First-principles data

- SnGeTe2 in Fdd2, (100) surface, 15.1 Å film: HSE06 calculated band gap 0.57 eV